At the revPBE level, Nb incorporated on the Hf sublattice (Nb_{Hf}) in D023 HfAl3 (Nb doping level: 25%) shows a density of states N(E) averaged over approximately EF ± 0.4 eV of 0.320 states/eV per atom. At the PBEsol level, TiSi2TaC4 in P3m1, #156 shows a density of states N(E) averaged over approximately EF ± 0.4 eV of 0.230 states/eV per atom.